We ran HSE06 (relaxed in HSE06) + transition-state theory with r2SCAN prefactors on interstitial H in amorphous Ga2O3 (180-atom sample no. 8) (remark: a learned potential made the glass; the activation energy is too high, to judge by measurements) and found that its log10 of the defect's diffusivity in cm²/s (charge +1, at 100 °C) is -17.8, its log10 of the defect's diffusivity in cm²/s (charge +1, at 200 °C) is -14.3, its log10 of the defect's diffusivity in cm²/s (charge +1, at 300 °C) is -12.1 and its log10 of the defect's diffusivity in cm²/s (charge +1, at 400 °C) is -10.7.